DFT results

r2SCAN+rVV10, averaged at 300 K predicts that MgS (P6_3/mmc, hexagonal) has a direction-averaged hole mass of 0.59 mₑ. r2SCAN+rVV10, averaged at 300 K gives Bi3SI3 (P2_1/m, monoclinic) a direction-averaged hole mass of 0.76 mₑ. r2SCAN+D3, averaged at 300 K gives BiIBrCl (Pnma, orthorhombic) a direction-averaged hole mass of 1.73 mₑ. r2SCAN, averaged at 300 K predicts that wakefieldite (YVO4) has a direction-averaged hole mass of 4.15 mₑ.